With RPBE, we obtain for a Bi adatom on Ni(100) a minimum adatom–Ni distance at the TS of the lowest-barrier hop of 2.50 Å, a height above the topmost atom of the clean surface at the saddle point of the lowest-barrier hop of 2.09 Å, a Bader partial charge at the lowest-barrier hop's transition state of 0.25 e and an absolute Hirshfeld spin moment of the adatom at the saddle point of the easiest hop of 0.02 μB. With r2SCAN+rVV10, we obtain for an isolated Au adatom on the bare NiAl(110) surface a d_min(adatom–Ni) at the lowest-energy adsorption site of 2.50 Å, a height above the topmost atom of the clean surface at the most stable adsorption site of 1.72 Å, a Bader partial charge at the energetically preferred site of -0.75 e and an adatom local spin magnetic moment, magnitude, by Hirshfeld analysis at the energetically most favorable site of 0.00 μB.